Calculated properties

Q: What does RPBE give for cobalt at the Σ13 (431)[-111] symmetric tilt boundary of face-centered cubic Cu (solute coverage of one atom per 0.98 nm²) (remark: the same calculation in r2SCAN missed its lab check)?
A: The impurity segregation energy from substitutional solution in bulk copper, energetically most favourable site (negative if bound) is 0.07 eV.